r²SCAN with HSE06 band edges predicts that the point defect Co_Cd in Ca9CdO10 (space group C2/m, No. 12) (at the allowed chemical potentials that minimize its formation energy) (remark: further charges may be stable) has an E_form at the VBM (q = 0) of 0.89 eV.
r²SCAN + SOC predicts that Fe6Ga2Al (space group C2/m, No. 12) has a magnetocrystalline anisotropy energy per unit volume of 0.27 MJ/m³, a magnetocrystalline anisotropy (MCA) of 0.031 meV per magnetic atom, a μ₀H_K of 0.43 T, a κ (magnetic hardness) of 0.37 and a BH_max limit of 388 kJ/m³.
DFT (r2SCAN) predicts that Co3Mn3S8 (space group R-3m, No. 166) has a shear modulus of elasticity of 32.1 GPa and a universal anisotropic index of 1.4.
r²SCAN + SOC gives Mn6GaC (space group R-3, No. 148) a magnetocrystalline anisotropy energy per unit volume of 0.31 MJ/m³ and a magnetocrystalline anisotropy (MCA) of 0.033 meV per magnetic atom.
r²SCAN + SOC predicts that MnRhIr2 (space group I4/mmm, No. 139) has an orbital moment of Mn for c-axis magnetisation of 0.035 μ_B and an orbital moment of Rh for c-axis magnetisation of -0.015 μ_B.
DFT (r2SCAN) gives BaCa2Pt7B2 (space group R-3m, No. 166) a size of the B NMR quadrupolar coupling C_Q of 0.074 MHz and a max. NQR freq. (B) of 0.037 MHz.
DFT (r2SCAN) predicts that Cu3MgNi4O12 (space group Im-3, No. 204) has a spin stiffness D of 765 meV Å² and an exchange stiffness constant of 5.1 pJ/m.
r²SCAN+rVV10 gives Cu2HgSnTe2S2 (space group C2, No. 5) a √⟨u_a²⟩ of Sn at 298 K of 0.102 Å, an rms displacement of Sn along the b axis at 298 K of 0.109 Å, an rms thermal displacement of Sn atoms parallel to c at 298 K of 0.110 Å, a √⟨u_a²⟩ of Te at 298 K of 0.113 Å, an rms displacement of Te along the b axis at 298 K of 0.111 Å and an rms thermal displacement of Te atoms parallel to c at 298 K of 0.111 Å.
DFT (r2SCAN) predicts that melt-quenched amorphous Co74Fe15Hf11 (remark: a learned potential made the glass; the density missed its lab check) has a mean coordination by solid-angle shells of 12.610 and a mean bond length by solid-angle shells of 2.586 Å.
r²SCAN with HSE06 band edges predicts that substitutional vanadium on the Mg site in Mg2ZnO3 (space group Cmc2_1, No. 36) (remark: further charges may be stable) has a ZPL (e⁻ capture at q = +2) of 2.19 eV, a structural relaxation energy after a defect of charge +2 captures an electron of 1.12 eV, an avg. phonon energy (e⁻ capture at q = +2) of 80 meV, a S (Huang–Rhys, lower bound) for e⁻ capture at q = +2 of 14.0, a classical CC-diagram barrier to nonradiative electron trapping by a defect of charge +2 of 0.25 eV and a vertical emission energy for radiative electron capture by the +2 state of 1.06 eV.
r²SCAN+rVV10 predicts that Rb2HgSnTe4 (space group I-42m, No. 121) has an EFG tensor eigenvalue V_zz for Hg of -5.76 ×10²¹ V/m² and an asymmetry parameter of the electric field gradient at Hg of 0.00.
r²SCAN+rVV10 gives FeO(O2)(SO4) (space group P-1, No. 2) a computed band gap of the insulating spin channel of 0.96 eV.
r²SCAN + SOC gives NbMn2Pt9 (space group P4/mmm) a magnetocrystalline anisotropy energy per unit volume of -1.95 MJ/m³ and a magnetocrystalline anisotropy (MCA) of -1.1 meV per magnetic atom.
r²SCAN+rVV10 gives POF (space group P2_1, No. 4) a √⟨u_a²⟩ of P at 298 K of 0.183 Å, an rms displacement of P along the b axis at 298 K of 0.129 Å, an rms thermal displacement of P atoms parallel to c at 298 K of 0.150 Å, a √⟨u_a²⟩ of O at 298 K of 0.180 Å, an rms displacement of O along the b axis at 298 K of 0.135 Å and an rms thermal displacement of O atoms parallel to c at 298 K of 0.174 Å.
DFT (r2SCAN) gives the Mössbauer hyperfine parameters of 197Au in Pd8Au2As (space group P4/mmm, No. 123) a quadrupolar splitting for Au of 0.12 mm/s.
DFT (r2SCAN) gives Ag 3d core-level photoemission in AgRhF6 (space group P-1, No. 2) (reference: silver, in space group 225) a VBM-referenced binding energy (BE) of 364.95 eV, a core-level binding energy shift of -3.35 eV, a core-level binding energy shift due to initial-state effects of -2.03 eV and a screening contribution to the core-level shift of -1.32 eV.